r2SCAN with HSE06 band edges gives an yttrium monovacancy in B4MoY (Pbam) (remark: further charges may be stable) an unpaired electron number in the q = -2 state of 1 and an unpaired electron number in the q = -3 state of 0.00.
r2SCAN+rVV10 with HSE06 band edges gives interstitial Ti in CuTiPSe5 (P-1) (remark: further charges may be stable) an unpaired electron number in the q = +3 state of 1 and an unpaired electron number in the q = +2 state of 0.00.
r2SCAN with HSE06 band edges gives interstitial O in Nd(IO3)3 (P21/c) an unpaired electron number in the q = +2 state of 2, an unpaired electron number in the q = +1 state of 1, an unpaired electron number in the q = 0 state of 0.00 and an unpaired electron number in the q = -2 state of 0.00.
r2SCAN with HSE06 band edges gives a substitutional manganese impurity at the cadmium site in Cd2HgO3 (R-3m) (remark: further charges may be stable) an unpaired electron number in the q = +2 state of 3.
r2SCAN with HSE06 band edges predicts that a barium monovacancy in BaO6Ta2 (P-31m) has an unpaired electron number in the q = +4 state of 0.00, an unpaired electron number in the q = +3 state of 1, an unpaired electron number in the q = +2 state of 0.00, an unpaired electron number in the q = -1 state of 1 and an unpaired electron number in the q = -2 state of 0.00.
r2SCAN with HSE06 band edges gives the oxygen self-interstitial in BaO6Sb2 (P-31m) an unpaired electron number in the q = +3 state of 1, an unpaired electron number in the q = +2 state of 0.00, an unpaired electron number in the q = +1 state of 1, an unpaired electron number in the q = 0 state of 0.00 and an unpaired electron number in the q = -2 state of 0.00.
r2SCAN with HSE06 band edges predicts that a carbon monovacancy in C2Cs2O4 (P21/c) (Wyckoff position 4e at (0.33, 0.61, 0.67)) (remark: further charges may be stable) has an unpaired electron number in the q = +1 state of 1, an unpaired electron number in the q = 0 state of 0.00, an unpaired electron number in the q = -1 state of 1 and an unpaired electron number in the q = -2 state of 0.00.
r2SCAN+rVV10 with HSE06 band edges gives interstitial ruthenium in GaSb an unpaired electron number in the q = +1 state of 1, an unpaired electron number in the q = -1 state of 1 and an unpaired electron number in the q = -2 state of 0.00.
r2SCAN with HSE06 band edges gives the magnesium self-interstitial in wolframite-type MgO4W (remark: further charges may be stable) an unpaired electron number in the q = +2 state of 0.00, an unpaired electron number in the q = +1 state of 1 and an unpaired electron number in the q = 0 state of 2.
r2SCAN with HSE06 band edges gives the tungsten self-interstitial in Mg3O6W (R-3) (remark: further charges may be stable) an unpaired electron number in the q = +6 state of 0.00, an unpaired electron number in the q = +4 state of 0.00, an unpaired electron number in the q = +2 state of 2, an unpaired electron number in the q = +1 state of 3 and an unpaired electron number in the q = 0 state of 0.00.
r2SCAN+rVV10 with HSE06 band edges gives a substitutional cobalt impurity at the cadmium site in CdS (P63mc) (at (0, 0, 0), Wyckoff 2a) (remark: further charges may be stable) an unpaired electron number in the q = +1 state of 4 and an unpaired electron number in the q = 0 state of 3.
r2SCAN+rVV10 with HSE06 band edges gives N on As's site in Ca4As3 (Pbam) (site 8i at 0.16 0.18 0.23) (remark: further charges may be stable) an unpaired electron number in the q = +2 state of 0.00, an unpaired electron number in the q = 0 state of 0.00 and an unpaired electron number in the q = -1 state of 1.
r2SCAN with HSE06 band edges gives a substitutional aluminum impurity at the magnesium site in AgF6InMg (P42nm) (remark: further charges may be stable) an unpaired electron number in the q = +1 state of 0.00 and an unpaired electron number in the q = 0 state of 1.
r2SCAN with HSE06 band edges predicts that a substitutional carbon impurity at the oxygen site in O9S2Zn3 (P21/m) (Wyckoff position 2e at (0.63, 0.25, 0.26)) has an unpaired electron number in the q = +2 state of 0.00, an unpaired electron number in the q = +1 state of 1, an unpaired electron number in the q = 0 state of 0.00, an unpaired electron number in the q = -1 state of 1 and an unpaired electron number in the q = -2 state of 0.00.
r2SCAN with HSE06 band edges predicts that Ir vacancy in IrSbTe (P213) has an unpaired electron number in the q = 0 state of 1, an unpaired electron number in the q = -1 state of 0.00 and an unpaired electron number in the q = -2 state of 1.
r2SCAN with HSE06 band edges predicts that a substitutional vanadium impurity at the uranium site in Cl2O2U (Pnma) has an unpaired electron number in the q = +1 state of 0.00, an unpaired electron number in the q = 0 state of 1 and an unpaired electron number in the q = -1 state of 0.00.